DFT results

r2SCAN+rVV10//rev-vdW-DF2 run on elementary step CCHCHCHCC* + * → CCCHCHCC* + H* on Mo(321) (remark: not checked against measurements) finished: ΔE_rxn (species adsorbed separately) = -0.28 eV
optB88-vdW//rev-vdW-DF2 run on CH3OH(ads) → CH2OH(ads) + H(ads) on Ir(111) at a F precoverage of 13.6 nm⁻², 1.03 nm² cell (remark: not checked against measurements) finished: ΔE_rxn (species adsorbed separately) = 0.12 eV
optB88-vdW//rev-vdW-DF2 run on elementary step CHC(O)CHCO* + * → CC(O)CHCO* + H* on Ru(10-11) (remark: not checked against measurements) finished: ΔE_rxn (species adsorbed separately) = -0.28 eV
rev-vdW-DF2//r2SCAN+rVV10 run on amorphous SiO2 surface with an OH density of 4.1 nm⁻², reaction O-H* + Ta(NtBu)(NMe2)3 → O-Ta(NtBu)(NMe2)2* + HNMe2 (Ta(NtBu)(NMe2)3 = (tert-butylimido)tris(dimethylamido)tantalum), 1.45 nm² cell (remark: not checked against measurements; one patch of a glass that a learned potential made; the slab has a lower form) finished: E(adsorbed products) − E(separated reactants) = -1.92 eV, reaction energy from the separated reactants to the separated products = -1.25 eV, ΔE_rxn (separated reactants → separated products, surface annealed) = -1.41 eV, E_des of the gaseous product = 0.67 eV